Simulation summary

1. intermetallic LaPdGa2Al4 (space group P4/mmm): DFT-PBEsol lowest optical phonon frequency at Γ (imaginary shown as negative) 86.14 cm⁻¹, e-ph resistivity at 300 K (I ∥ ab) 14.09 μΩ cm, phonon-limited resistivity along the c axis at 300 K 26.64 μΩ cm, total EPC strength λ 0.269, 300 K electron mean free path 15.06 nm
2. Ca4AsTe2Cl (space group I4/mmm), using the Ca4SbTe2Cl cell parameters: hybrid DFT (HSE06) computed minimum vertical band gap 2.412 eV
3. Ti4GaPb (space group P-6m2): DFT (r2SCAN) lowest optical phonon frequency at Γ (imaginary shown as negative) 63.21 cm⁻¹
4. ordered Al0.25Ga0.75N (space group P-43m): hybrid DFT (HSE06) (remark: doubtful: it includes the strain energy of another functional's geometry) mixing energy relative to GaN and AlN in the F-43m structure 0.940 meV/atom
5. intermetallic SrCa3Ag6Ga2 (space group R3m): hybrid DFT (HSE06) formation enthalpy -0.28 eV atom⁻¹
6. PbMgSSe (space group C2/m): hybrid DFT (HSE06) crystal density 4.909 g/cc, average nearest-neighbor distance 2.584 angstrom, lattice parameter along the a axis 14.93 angstrom, lattice parameter b 4.237 angstrom, lattice constant c 9.025 angstrom, lattice angle β of the conventional cell 125.7 degrees
7. ordered Ag2Te0.5Se0.5 (space group P21): SCAN+rVV10 volume 20.9 Å3/atom
8. 3R-NbSe2 (space group R3m): PBEsol+DMFT largest long-lived d-shell local moment in the paramagnetic state 0.284 μB, largest equal-time local magnetic moment of any d shell 1.712 μB, quasiparticle mass enhancement 1.194